First-principles data

When the (110) surface of KAg3Se2 [C2/m] (12.7 Å film) is calculated with SevenNet-l3i5 (machine-learned potential), the surface energy γ is 0.20 J m-2.

When the (100) facet of Co2NiCu intermetallic [I4/mmm] (d_slab = 5.1 Å) is calculated with SevenNet-l3i5 (machine-learned potential), the surface energy γ is 2.14 J m-2.

When the (010) facet of hafnium palladium silicide (HfPdSi) [Pnma] (d_slab = 3.9 Å) is calculated with DFT-PBEsol, the surface energy γ is 2.22 J m-2.

We ran MACE-MPA-0 (machine-learned potential) on hafnium oxide (001) [Pbca] (d_slab = 15.1 Å) and found that its surface energy γ is 1.48 J m-2.